HSE06 run on rock-salt BP (remark: doubtful: it includes the strain energy of another functional's geometry) finished: total energy per atom referenced to the zinc-blende (B3) structure = 1252 meV atom⁻¹